Compound  Symmetry  Case  Theory  Result
Ca2Zn7Al  P-4m2, tetragonal  point defect Ta_Ca, 1 in 8  r²SCAN  average DOS within approximately ±0.4 eV of the Fermi level 0.397 states/eV per atom
HfTiPd4Al2  P-6m2, hexagonal  (11-20) surface plane, 6.3 Å film  r2SCAN+D3(BJ)  average DOS within approximately ±0.2 eV of the Fermi level 0.866 states/eV per atom
TiMnAl2  P4/mmm, tetragonal  (110) surface plane, 3.9 Å film  HSE  average DOS within approximately ±0.2 eV of the Fermi level 0.277 states/eV per atom; spin polarisation near the Fermi level -30.56 %; maximum site-projected spin moment 4.201 Bohr magnetons
AuAlS2  P2/c, monoclinic  point defect Al_Au^{×}, 32-atom cell  r²SCAN  mean radial shift ⟨Δr⟩ of the defect's first neighbours (negative if inward) 0.210 angstrom; maximum change in position of a host atom 0.464 angstrom